Calculated properties

Formula, Case, Method, Remark, "Transition-state destabilisation relative to the clean surface, both energies referenced to the gas (positive = less stable) [eV]"
H abstraction from (CH3)2NNH2* forming CH3N(CH2)NH2* and H* on Rh(111) functionalized with 1.9 acac per nm², "1.57 nm² cell, acac: acetylacetonate", optB88-vdW//rev-vdW-DF2, "the same calculation in rev-vdW-DF2 missed its lab check on clean surfaces' barriers; the barrier may be too high, as the path starts above the reactants' lowest state; the clean surface's cell may differ in width", -0.04